First-principles data

Calculations on rhombohedral Bi(10-11) (Bi-terminated, with Bi beneath) with r2SCAN+rVV10 yield a surface energy σ of 0.58 J/m^2. Measurements on Bi (phase not stated) find a mean surface energy of 0.55 J/m² (523 K).
With DFT-r2SCAN, we obtain for AlAu<sub>4</sub>La<sub>2</sub>Zn<sub>3</sub>(001) (P-4m2, #115) (terminated by half a layer of Au, with Zn beneath) a surface energy σ of 1.10 J/m^2.
With r2SCAN+rVV10, we obtain for F<sub>7</sub>Sb<sub>2</sub>(011) (P2<sub>1</sub>/m, #11) (terminated by 2 F, with F beneath) a surface energy σ of 0.36 J/m^2.
With DFT-r2SCAN, we obtain for CsCl-type HfRu(111) (terminated by half a layer of Ru, with Hf beneath) a surface energy σ of 2.87 J/m^2.
With r2SCAN+U, we obtain for monoclinic Li<sub>2</sub>MnO<sub>8</sub>S<sub>2</sub>(011) (O-terminated, with Li, O, S and O beneath) a surface energy σ of 0.40 J/m^2.
With DFT-r2SCAN, we obtain for the (107) surface of Ce3Rh4Si4 (Immm) (ending in Rh over Rh and Si) a surface energy σ of 1.35 J/m^2.
With r2SCAN+rVV10, we obtain for InSbSe<sub>3</sub>(103) (Pnma, #62) (terminated by half a layer of Se, with Se, In, Sb, Se, Sb, InSe, half a layer of Se and Se beneath) a surface energy σ of 0.35 J/m^2.
With DFT-r2SCAN, we obtain for the (100) surface of WMoO4 (P-1) (ending in half a plane of Mo over O) a surface energy σ of 2.39 J/m^2.
Calculations on melilite CoO<sub>7</sub>Si<sub>2</sub>Sr<sub>2</sub>(110) (terminated by half a layer of Co, with 2 O beneath) with r2SCAN+U yield a surface energy σ of 1.24 J/m^2.
Calculations on Br<sub>4</sub>GaK(11-20) (R3c, #161) (terminated by 2 Br, with Br beneath) with r2SCAN+rVV10 yield a surface energy σ of 0.12 J/m^2.
Calculations on Fe<sub>3</sub>GeZr<sub>2</sub>(0001) (P6<sub>3</sub>/mmc, #194) (terminated by half a layer of Ge, with Zr beneath) with DFT-r2SCAN yield a surface energy σ of 2.25 J/m^2.
With DFT-r2SCAN, we obtain for B<sub>4</sub>WY(100) (Pbam, #55) (terminated by B (out of YWB), with B, YW (out of YWB), B, B, B, B, YWB, B, B, YWB and B beneath) a surface energy σ of 2.79 J/m^2.
With DFT-r2SCAN, we obtain for Co<sub>3</sub>Hf<sub>2</sub>Si<sub>4</sub>(100) (Pbcn, #60) (terminated by half a layer of Co, with Si beneath) a surface energy σ of 2.44 J/m^2.
Calculations on the (110) surface of rock-salt LuSe (Fm-3m) (ending in LuSe over LuSe) with DFT-r2SCAN yield a surface energy σ of 0.90 J/m^2.
With r2SCAN+rVV10, we obtain for the (110) surface of SrGaAlTe4 (P4/nbm) (ending in half a plane of Sr over Te) a surface energy σ of 0.45 J/m^2.
Calculations on ordered W<sub>0.75</sub>Mo<sub>0.25</sub>(011) (Immm, #71) (terminated by half a layer of Mo, with W beneath) with DFT-r2SCAN yield a surface energy σ of 3.83 J/m^2.